Simulation summary

With DFT-r2SCAN, we obtain for the (1 0 1) tetragonal Zr4RuRh surface (P4/mmm, tetragonal) (film 15.6 angstroms in thickness) a workfunction of 3.00 eV.